Simulation summary

compound, symmetry, system, theory, remark, result
Ti3MoRuCo, P4mm, "neutral Ti vacancy (next to 4 Co, 4 Ru and 6 Ti), 24-atom cell", r²SCAN+rVV10, -, DOS near EF (about ±0.4 eV) 0.804 states/eV per atom; DOS spin polarization near EF -0.81 %; net spin magnetic moment per cell 1.921 μ_B; largest on-site spin moment 1.149 μ_B
orthorhombic Al₃Pd, Pnma, "neutral Al-site vacancy (site 2 of 2), 32-atom cell, Pd-rich", hybrid DFT (HSE06), doubtful: it includes the strain energy of another functional's geometry, E_f 0.70 eV